Calculations on Mo5Cr2 intermetallic [Fmmm, No. 69] (+2% biaxial strain in the (001) plane) with PBEsol yield a longest distance from Cr to its first shell of neighbours of 3.134 Å and a strain normal to the (001) plane of -1.978 %.

Calculations on Cr2PI [Pmn2_1, No. 31] with PBE yield a longest distance from Cr to its first shell of neighbours of 2.461 Å.

Calculations on CrBr2 (chromium bromide) [P-1, No. 2] (+0.5% biaxial strain in the (001) plane) with PBE+D3(BJ) yield a longest distance from Cr to its first shell of neighbours of 2.529 Å and a strain normal to the (001) plane of -0.389 %.

With rVV10, we obtain for CrPtS4 (chromium platinum sulfide) [P2/m, No. 10] (+2% biaxial strain in the (100) plane) a longest distance from Cr to its first shell of neighbours of 2.421 Å and a strain normal to the (100) plane of -2.031 %.

Calculations on MoCr2Si6 (molybdenum chromium silicide) [C222, No. 21] with PBEsol yield a longest distance from Cr to its first shell of neighbours of 2.592 Å.

With LDA, we obtain for CrMnV2O8 [C2/m] (+1% biaxial strain in the (001) plane) a longest distance from Cr to its first shell of neighbours of 1.950 Å and a strain normal to the (001) plane of -0.702 %.

Calculations on CrMoN2 [Pmm2] (-1% biaxial strain in the (001) plane) with PBE yield a longest distance from Cr to its first shell of neighbours of 2.082 Å and a strain normal to the (001) plane of 0.612 %.